| formula | space group | system | functional | calculated minimum direct band gap [eV] |
|---|---|---|---|---|
| orthorhombic BaH$_{2}$ | Pnma | (010) slab, 6.2 Å thick film | DFT (PBE) | 2.579 |